Calculated properties

compound  system  functional  remark  result
a free-standing (101) film of 4 cation layers cut from polar orthorhombic (Pca21) HfO2  polar axis c, with 1 × (F⁻ added on the positive face and O replaced by F on the negative face) per 36 Å² cell  HSE06 on r2SCAN+rVV10 geometries  not checked against measurements  surface energy per unit area (mean of both faces, relative to the crystal and free HF and H2O at 0 K) 1.0 J/m^2; energy with respect to the bulk monoclinic (P21/c) phase and isolated HF and H2O molecules at 0 K 633.3 meV per cation; bulk energy difference ΔE, parent phase minus monoclinic (P21/c) phase 72.4 meV per cation; energy change ΔE on adding charges to the faces of the bare film by uptake of HF and loss of H2O (per pair, negative when favoured) -3.624 eV; vacuum-level shift on going from the negatively to the positively polarised face -0.70 eV; ionisation potential shift relative to the clean slab (measured from the bulk valence band maximum, averaged over the two faces) 1.19 eV
substrate-free Hf0.5Zr0.5O2 film with a thickness of 8 cation layers, cut parallel to the (110) plane of the polar Pca21 crystal  P ∥ c, alternating Hf/Zr planes, 3 NH3(ads)/37 Å² on each face  r2SCAN on r2SCAN+rVV10 geometries  not checked against measurements  surface energy per unit area (mean of both faces, relative to the crystal and free NH3 at 0 K) 0.3 J/m^2; E_rel w.r.t. monoclinic P21/c bulk and NH3(g) at 0 K 136.6 meV per cation; bulk energy difference ΔE, parent phase minus monoclinic (P21/c) phase 55.3 meV per cation; energy of adsorption on the initially bare film, per NH3 (negative when energetically favoured) -1.103 eV
a free-standing (112) film of 16 cation layers cut from tetragonal (P42/nmc) ZrO2  indexed on a 3.6 × 3.6 × 5.2 Å cell, bare  LDA on r2SCAN+rVV10 geometries  not checked against measurements  surface energy per unit area (mean of both faces) 1.8 J/m^2; energy measured from that of the bulk P21/c monoclinic structure 319.6 meV per cation; bulk energy difference ΔE, parent phase minus monoclinic (P21/c) phase 54.7 meV per cation; unsigned vacuum potential jump ΔV_vac between opposite faces 0.00 eV